When the V_Ti–He complex in cubic TiN in Fm-3m, No. 225 (He at a site neighboring 6 N) is calculated with r²SCAN, the vibrational energy ħω of He in the fixed host (lowest of three modes) is 74 meV, the vibrational energy ħω of He in the fixed host (middle of three modes) is 74 meV and the vibrational energy ħω of He in the fixed host (highest of three modes) is 74 meV.
We ran RPBE on r²SCAN geometries on W_{i} migration in cubic HfN in Fm-3m, No. 225 (remark: not checked against measurements) and found that its migration barrier (in all three dimensions) is 1.66 eV and its solution energy at the highest saddle (against bulk W) is 12.65 eV.
When a free-standing (01-11) film of 8 cation layers cut from hexagonal (P-3m1) La2O3 (indexed on a 3.9 × 3.9 × 6.1 Å cell, bare) is calculated with r²SCAN+rVV10 (remark: this method missed its lab check), the change from the bulk in the spacing between cation layers 1 and 2 (counted from the surface, mean of both faces) is -1.6 %, the change from the bulk in the spacing between cation layers 2 and 3 (counted from the surface, mean of both faces) is 0.8 %, the change from the bulk in the spacing between cation layers 3 and 4 (counted from the surface, mean of both faces) is -0.2 % and the change from the bulk in the spacing between cation layers 4 and 5 (counted from the surface, mean of both faces) is 0.1 %.
When gadolinium and titanium co-doped monoclinic HfO2 (P21/c) on 12.5% and 6.25% of cation sites respectively, with 3.12% of O sites vacant for charge compensation (fully relaxed Hf26Gd4Ti2O62 supercell, one special quasi-random structure) is calculated with r²SCAN+rVV10, the density is 9.479 g/cm³ and the effective polar phonon frequency is 324 cm-1.